Computed values

ordered Hf₀.₅Zr₀.₅O₂ (Pc), Cr incorporated on the Hf sublattice, polar orthorhombic phase, Hf and Zr in alternate (001) planes, charge -1, spin 3/2, about C1 symmetry, nucleus: O with 1 Cr at 2.10 Å, 2 Zr at 2.13 to 2.30 Å and 1 Hf at 2.24 Å, 2.1 Å from the atom with the most spin; PBEsol on HSE06 geometries (remark: the sign means little, as η is near 1); ¹⁷O quadrupolar coupling constant CQ: 1.21 MHz
θ-Al₂O₃ (C2/m), vacancy-Hf pair (v_Al–Hf_Al), charge 0, spin 1, on the Al site with 4 O at a mean 1.77 Å and the Al site with 4 O at a mean 1.77 Å, about Cs symmetry, nucleus: O with 3 Al at 1.76 to 1.88 Å, 2.67 Å from the atom with the most spin, mean of 2 alike; r2SCAN on HSE06 geometries (remark: the ground state is unsure); ¹⁷O quadrupolar coupling constant CQ: 2.46 MHz; spin density integrated over the atom's Voronoi cell: 0.032 electrons
baddeleyite (ZrO₂), Mn incorporated on the Zr sublattice, charge -1, spin 2, about C1 symmetry, nucleus: O with 2 Zr at 2.00 to 2.08 Å and 1 Mn at 2.18 Å, 2.18 Å from the atom with the most spin; r2SCAN on HSE06 geometries; ¹⁷O quadrupolar coupling constant CQ: -1.15 MHz; spin density integrated over the atom's Voronoi cell: 0.064 electrons
monoclinic HfO₂ (P2₁/c), Os incorporated on the Hf sublattice, charge +1, spin 3/2, about C1 symmetry, nucleus: O with 3 Hf at 2.06 to 2.13 Å, 2.77 Å from the atom with the most spin; r2SCAN on HSE06 geometries; ¹⁷O quadrupolar coupling constant CQ: 1.67 MHz; spin density integrated over the atom's Voronoi cell: 0.037 electrons
β-Ga₂O₃, Fe-Cl pair (Fe_Ga–Cl_O), charge +1, spin 5/2, on the O site with 3 Ga at a mean 1.91 Å and the Ga site with 6 O at a mean 2.00 Å, about C1 symmetry, nucleus: O with 3 Ga at 1.88 to 2.04 Å and 1 Fe at 2.13 Å, 2.13 Å from the atom with the most spin; r2SCAN on HSE06 geometries; ¹⁷O quadrupolar coupling constant CQ: -2.04 MHz; spin density integrated over the atom's Voronoi cell: 0.082 electrons
cubic Y₂O₃ (Ia3̄), Zr-Ca pair (Zr_Y–Ca_Y), charge +1, spin 1/2, on the Y site with 6 O at a mean 2.28 Å and the Y site with 6 O at a mean 2.28 Å, about C1 symmetry, nucleus: O with 4 Y at 2.25 to 2.34 Å, 2.85 Å from the atom with the most spin; r2SCAN on HSE06 geometries; ¹⁷O quadrupolar coupling constant CQ: 1.10 MHz; spin density integrated over the atom's Voronoi cell: 0.082 electrons
rutile GeO2 (P42/mnm), N on O's site next to N on O's site, charge 0, spin 1, about C2h symmetry, nucleus: O with 3 Ge at 1.86 to 1.91 Å, 2.89 Å from the atom with the most spin, mean of 4 alike; r2SCAN on HSE06 geometries; ¹⁷O quadrupolar coupling constant CQ: 7.66 MHz; spin density integrated over the atom's Voronoi cell: -0.004 electrons
ZrSiO4 (I41/amd), F on O's site next to La on Zr's site, charge +1, spin 1/2, about C1 symmetry, nucleus: O with 1 Si at 1.60 Å, 1 Zr at 2.14 Å and 1 La at 2.45 Å, 2.43 Å from the atom with the most spin; r2SCAN on HSE06 geometries (remark: the defect's images may have set the spin's place); ¹⁷O quadrupolar coupling constant CQ: 3.35 MHz; spin density integrated over the atom's Voronoi cell: 0.096 electrons
HfSiO₄ (I4₁/amd), Ti-B pair (Ti_Hf–B_Si), charge 0, spin 1/2, about Cs symmetry, nucleus: O with 1 Ti at 2.03 Å, 1 B at 2.27 Å and 1 Hf at 2.31 Å, with the most spin; r2SCAN on HSE06 geometries (remark: a lower, rearranged state exists); ¹⁷O quadrupolar coupling constant CQ: -14.4 MHz; spin density integrated over the atom's Voronoi cell: 0.898 electrons
rutile TiO₂, Co incorporated on the Ti sublattice, charge 0, spin 1/2, about C1 symmetry, nucleus: O with 3 Ti at 1.92 to 2.01 Å, 4.05 Å from the atom with the most spin; DD-PBE0 on HSE06 geometries (remark: a lower, rearranged state exists; the sign means little, as η is near 1); ¹⁷O quadrupolar coupling constant CQ: 1.44 MHz
cubic In₂O₃, Pd incorporated on the In sublattice, charge 0, spin 1/2, on the In site with 6 O at a mean 2.18 Å, about Ci symmetry, nucleus: O with 1 Pd at 2.06 Å and 3 In at 2.18 to 2.24 Å, 2.06 Å from the atom with the most spin, mean of 2 alike; r2SCAN on HSE06 geometries; ¹⁷O quadrupolar coupling constant CQ: -4.36 MHz; spin density integrated over the atom's Voronoi cell: 0.012 electrons
ZnO, N-Ag pair (N_O–Ag_Zn), charge +3, spin 1/2, about Cs symmetry, nucleus: O with 3 Zn at 1.93 to 2.02 Å and 1 Ag at 2.00 Å, 3.11 Å from the atom with the most spin, mean of 2 alike; r2SCAN on HSE06 geometries; ¹⁷O quadrupolar coupling constant CQ: -2.57 MHz; spin density integrated over the atom's Voronoi cell: -0.022 electrons